* beta-Si3N4 in P63/m, Si on N's site next to a vacancy of N, charge +1, C1 symmetry, atom: the defect's Si, with 1 N and 3 Si as neighbours: HSE06 at r2SCAN's lattice highest local vibrational mode (LVM) frequency with only this atom allowed to move 533 cm⁻¹